HSE06 gives a neutral Te vacancy in Cu3NbSe3Te (R3m) (32-atom cell, from the pure elements) (remark: doubtful: it includes the strain energy of another functional's geometry) a formation enthalpy of 3.30 eV.

WC predicts that the (11-20) face of rhombohedral ordered InTe0.5Se0.5 (R-3m) (8.5 Å slab) (remark: doubtful: it includes the strain energy of another functional's geometry) has a surface energy per unit area of 0.36 J m⁻².

r2SCAN predicts that monoclinic EuCa2SnPb3 (C2/c) has a ΔHf of -0.57 eV atom⁻¹.

r2SCAN gives triclinic Ca3Pt4Zn7 (P-1) an a of 4.284 angstrom, a unit-cell parameter b of 8.045 angstrom and a c of 8.303 angstrom.

r2SCAN gives Ta2Ru3 (I4/mmm) an a of 3.168 angstrom, a c of 15.61 angstrom, a volumetric mass density of 14.09 g/cc, an average nearest-neighbor distance ⟨dNN⟩ of 2.629 angstrom and a shortest interatomic distance of 2.590 angstrom.

HSE06 gives the (111) face of cubic Rb2PdF6 (Fm-3m) (19.8 Å slab) an average nearest-neighbor distance ⟨dNN⟩ of 2.158 angstrom, a film thickness (nucleus to nucleus) of 17.24 angstrom and a shortest interatomic distance of 1.900 angstrom.

PBEsol gives V_{Se} (q = 0) in tetragonal Tl2SeCl2Br4 (I4/m) (36-atom supercell) (remark: doubtful: the cell's symmetry or starting geometry may have kept it from a lower structure) a mean outward NN displacement Δr around the defect of 0.082 angstrom and a largest displacement of a host atom of 0.953 angstrom.

optB88-vdW predicts that the (001) face of monoclinic Ca2W2N5 (C2/m) (22.8 Å slab) has a workfunction of 3.16 eV.

PBEsol predicts that Sc_{i} (q = 0) in cubic Cs2RbScAt6 (Fm-3m) (relative to the pure elements, supercell of 30 atoms) (remark: doubtful) has a formation enthalpy of 1.82 eV.

rVV10 gives a neutral W interstitial in WMo2VSe8 (P3m1) (36-atom cell, from the pure elements) a formation enthalpy of 2.38 eV.

vdW-DF-cx gives the (10-11) face of rhombohedral Sn4Bi2P (R-3m) (11.0 Å slab) an average DOS within approximately ±0.2 eV of the Fermi level of 0.468 states/eV per atom.

optB88-vdW gives V_{Al} (q = 0) (site 1 of 3) in monoclinic ordered Ga0.5Al1.5BP3 (C2) (36-atom supercell) a calculated max. energy gap near EF of 0.313 eV and a calculated HOMO-LUMO gap of 0.000 eV.

r2SCAN+D3(BJ) predicts that Co substituting for S (site 1 of 3) in HfS3 (P21/m) (1 in 24) has an energy of substitution of 1.83 eV.

PBEsol gives the (010) surface of Bi3InS6 (P21/m) (6.0 Å film) a calculated band gap of 1.33 eV.

PBEsol predicts that Sn substituting for Ga (site 3 of 5) in Ga5P4Sb (Cm) (1 in 15) has a calculated max. energy gap near EF of 0.708 eV and a calculated HOMO-LUMO gap of 0.000 eV.

PBEsol gives V_{Bi} (q = 0) in tetragonal Pd6AgBi (P4/mmm) (relative to the pure elements, supercell of 32 atoms) a formation enthalpy of 3.18 eV.

r2SCAN gives Sb substituting for Ge (4-fold site) in Ti2IrGe2 (C2/m) (1 in 12) an a of 9.670 angstrom, a unit-cell parameter b of 3.930 angstrom, a c of 9.522 angstrom, a ⟨d⟩ from the doped site to its 4 NNs of 2.584 angstrom and a lattice volume change on a per-atom basis of 1.720 %.

r2SCAN predicts that the (11-20) face of rhombohedral RuCo5Ni (R3m) (3.8 Å slab) has a magnetic moment per atom of 1.70 Bohr magnetons per atom.

r2SCAN predicts that monoclinic Hf2Zr2N3 (C2/m) has an average DOS within approximately ±0.2 eV of the Fermi level of 0.360 states/eV per atom.

HSE06+D3 gives monoclinic ordered Hf0.5Ti0.5SSe (Pm) a calculated band gap of 0.55 eV.

HSE06 gives a neutral vanadium-on-molybdenum antisite defect in trigonal V5Mo (P-3m1) (36-atom supercell) an average DOS within approximately ±0.4 eV of the Fermi level of 1.094 states/eV per atom.

LDA gives orthorhombic ordered RbI0.25Cl1.75 (Amm2) (remark: doubtful) an average electron effective mass of 1.08 mₑ.

r2SCAN+D4 gives S_{I} in monoclinic BeZnI4 (C2) (1 out of 24) a total spin moment per cell of 1 μB and a maximum local spin moment of 0.438 μB.

LDA predicts that the (110) face of tetragonal MnAl4 (I4/m) (13.2 Å slab) (remark: doubtful: it includes the strain energy of another functional's geometry) has a surface energy per unit area of 1.62 J m⁻².